First-principles data

Task: estimate the optB88-vdW//rev-vdW-DF2 result for HCl adsorbed on Mo(321) precovered with 9.0 Cl per nm² (1.11 nm² cell) (remark: the same calculation in rev-vdW-DF2 missed its lab check on clean surfaces; an adsorbed state may be short-lived; it binds differently on the clean surface).
Answer: change in adsorption energy from the clean surface (positive if weaker) 0.16 eV

Task: estimate the rev-vdW-DF2 result for substitutional S on one Si site 4.2 Å below the Si-terminated TaSi₂(101̄2) surface.
Answer: height of S above the clean surface's top atoms -4.19 Å, displacement of S from the lattice site 0.05 Å, distance from S to the nearest Ta 2.50 Å, distance from S to the nearest Si 2.67 Å, Bader charge of S -1.00 e and largest displacement of a host atom 0.14 Å

Task: estimate the rev-vdW-DF2 result for single-layer MoSe₂ capped with one MoSSe layer (Se-Mo-S, S outermost) in AbA-CbC stacking order (anion positions in capital letters, lowest plane first, strained to remove the lattice mismatch) (remark: not checked against measurements).
Answer: valence band maximum relative to the vacuum above -6.086 eV and conduction band minimum relative to the vacuum above -4.838 eV

Task: estimate the harmonic transition-state theory on rev-vdW-DF2 result for the reaction PF2* → PF* + F* on Si-terminated Mo3Si(110) (remark: this method missed its lab check on barriers).
Answer: log10 of the forward rate constant in s⁻¹ (200 °C) 9.6, log10 of the forward rate constant in s⁻¹ (300 °C) 10.1, log10 of the forward rate constant in s⁻¹ (400 °C) 10.5 and log10 of the backward rate constant in s⁻¹ (300 °C, per site at unit coverages) 3.9

Q: What does HSE06 hybrid DFT give for an oxygen vacancy paired with a substitutional tin impurity at the hafnium site in monoclinic HfO₂ (3-coordinate O site, mean O–Hf bond length 2.08 Å, spin-only moments 0 μB (charge 0) and 1 μB (charge -1))?
A: The transition level above valence band (0/-1) is 4.69 eV and the transition level below conduction band (0/-1) is 1.03 eV.

Q: What does r2SCAN meta-GGA give for Zr on Si's site next to a vacancy of O in α-quartz SiO2 in P3221 (charge +2) (remark: such values missed their lab check; an unsure alignment)?
A: The initial-state O 1s binding-energy shift from the perfect crystal (one atom 4.7 Å from the defect's centre) is 3.83 eV, the initial-state O 1s binding-energy shift from the perfect crystal (one atom 4.9 Å from the defect's centre) is 2.15 eV, the initial-state O 1s binding-energy shift from the perfect crystal (one atom 5.0 Å from the defect's centre) is 2.32 eV, the initial-state Si 2p binding-energy shift from the perfect crystal (one atom 5.8 Å from the defect's centre, the lower in value of 2 sorts there) is 2.10 eV, the initial-state Si 2p binding-energy shift from the perfect crystal (one atom 5.8 Å from the defect's centre, the higher in value of 2 sorts there) is 2.20 eV and the initial-state O 1s binding-energy shift from the perfect crystal (one atom 7.2 Å from the defect's centre) is 1.87 eV.

Task: estimate the CCSD(T)//ωB97X-D3(BJ) result for the protonolysis reaction TaI₅(g) + N₂H₄(g) → Ta(NH₂NH)I₄(g) + HI(g) (remark: the same calculation in ωB97M-V missed its lab check on transition metals' reaction enthalpies).
Answer: reaction enthalpy at 298 K -35.3 kJ/mol

Task: estimate the HSE06 ΔSCF on r²SCAN+rVV10 geometries result for a Si atom (bonded to H and 3 Cl, and to O of the surface) of intact adsorbed SiHCl3 on OH-terminated amorphous Al₂O₃ (7.2 OH nm⁻²) (at a coverage of 0.90/nm²) (remark: not checked against measurements; one small patch, and a learned potential made the glass; the surface is metastable, as it has a lower form; at best metastable, as a reacted form is lower; a bond of the surface opens).
Answer: core-level Si 2p3/2 binding-energy shift (relative to Si bonded to H and 3 Cl in gaseous SiHCl3) -1.45 eV

Q: What does HISS + transition-state theory with r²SCAN prefactors give for H_i in a-In-Zn-O (In:Zn = 1:1) (162-atom supercell, sample 1) (remark: a learned potential made the glass; the activation energy is too high, to judge by measurements)?
A: The log10 of the defect's diffusivity in cm²/s (charge +1, at 100 °C) is -17.3, the log10 of the defect's diffusivity in cm²/s (charge +1, at 200 °C) is -13.8, the log10 of the defect's diffusivity in cm²/s (charge +1, at 300 °C) is -11.6 and the log10 of the defect's diffusivity in cm²/s (charge +1, at 400 °C) is -10.1.

Q: What does RPBE ΔSCF on r²SCAN+rVV10 geometries give for a Ru atom (in C14H17Ru; bonded to 10 C) of the adsorbed product of the step Ru(EtCp)2 → C14H17Ru* + H* (Ru(EtCp)2 dissociates at a C-H bond of an ethyl's CH3) on bare Ru(0001) surface (at a coverage of 0.99/nm²) (remark: not checked against measurements; the product may have lower forms; a charge-transfer final state, so the main line may lie higher; less sure for a transition metal in a compound)?
A: The core-level Ru 3d5/2 binding-energy shift (relative to Ru bonded to 10 C in gaseous Ru(EtCp)2, after adding the adsorbate-free surface's work function) is -0.18 eV.

Q: What does r2SCAN meta-GGA give for H_i in a-Ga-Zn-O (Ga:Zn = 5:1) (q = +1, H attached to an O that binds Ga at 1.87 Å and 1.94 Å, with the second-nearest O 1.62 Å from H) (remark: a learned potential made the glass; this method's wavenumbers just missed their lab check)?
A: The harmonic O-H stretch wavenumber is 3085 cm-1, the O-H bond length is 0.994 Å and the Bader charge of H is 0.63 e.

Task: estimate the HSE06 (partly with r²SCAN force constants) + T-matrix and Boltzmann transport result for Li on Sn's site in rutile SnO2 in P42/mnm (charge -3, no free-carrier scattering, 1e20 defects/cm³) (remark: the same calculation in r2SCAN missed its lab check on dopants that give free carriers).
Answer: mean phonon-defect scattering rate from the mass change alone (1.5 THz) 0.60 ns⁻¹, mean phonon-defect scattering rate from the mass change alone (2 THz) 1.9 ns⁻¹, mean phonon-defect scattering rate from the mass change alone (3 THz) 9.4 ns⁻¹, mean phonon-defect scattering rate from the mass change alone (4 THz) 29 ns⁻¹, mean phonon-defect scattering rate from the mass change alone (6 THz) 64 ns⁻¹ and mean phonon-defect scattering rate from the mass change alone (8 THz) 32 ns⁻¹

Q: What does LAK on r²SCAN geometries give for an O atom (bonded to 2 In and 2 Ga; 3.67 Å from the defect) at an O vacancy holding one H (charge +1; as H on metal; the missing O was bonded to 3 In and 1 Zn; nearest metals Zn at 1.9 Å, In at 2.0 Å, In at 2.4 Å, In at 2.4 Å and Ga at 3.5 Å) in InGaZnO₄ with an amorphous structure (remark: such values missed their lab check; a learned potential made the glass)?
A: The quadrupole coupling C_Q of ¹⁷O is -1.89 MHz.

Task: estimate the harmonic transition-state theory on RPBE//rev-vdW-DF2 result for the surface reaction SiHOC(CH₃)(CHC(CH₃)(O))(ads) → acac(ads) + SiH(ads) on MnP-type RhSi(011) with Si termination (lattice parameters b < a < c) (acac: acetylacetonate).
Answer: log10 of the forward rate constant in s⁻¹ (200 °C) 1.9, log10 of the forward rate constant in s⁻¹ (300 °C) 4.1, log10 of the forward rate constant in s⁻¹ (400 °C) 5.6 and log10 of the backward rate constant in s⁻¹ (300 °C, per site at unit coverages) 12.9

Task: estimate the r²SCAN with HSE06 band edges result for Ir on Si's site in diamond cubic Si in Fd-3m (with the pure elements as reservoirs) (remark: not checked against measurements).
Answer: formation energy with Fermi level in mid gap 0.47 eV and most stable charge with Fermi level in mid gap 1 e

Q: What does r2SCAN meta-GGA give for a Si dangling bond (backed by three Si, a centre of the Pb family) near the interface of interface between Si₂N₂O and Si(001) (0.8 Å into the Si from interface 1, total charge 0, reaction: Si• + H2 → Si-H + H) (remark: one path at one site in one model; the released atom ends up bonded, not free; an end point may not be fully relaxed; more than one step, with one saddle converged; the path dips below its start; the products have a lower arrangement; only H's modes are counted; the same calculation in HSE06 missed its lab check)?
A: The zero-point correction to the forward barrier (with hydrogen) is -0.142 eV, the zero-point correction to the forward barrier (with deuterium) is -0.100 eV, the zero-point correction to the reverse barrier (with hydrogen) is -0.154 eV, the zero-point correction to the reverse barrier (with deuterium) is -0.109 eV, the zero-point correction to the reaction energy (with hydrogen) is 0.012 eV and the zero-point correction to the reaction energy (with deuterium) is 0.008 eV.